Computed values

At the one-shot HSE06 on r²SCAN+rVV10 orbitals and geometries level, a freestanding (110)-oriented ZrO₂ thin film 8 cation layers thick, cut from the ferroelectric orthorhombic Pca2_1 phase (biaxially strained by +3%, bare surfaces, polar axis [001]) (remark: not checked against measurements; the k-mesh can miss a band edge) shows an ionisation energy (mean of both faces) of 6.84 eV, an electron affinity (mean of both faces) of 1.50 eV and a computed band gap (counting any surface states) of 5.35 eV.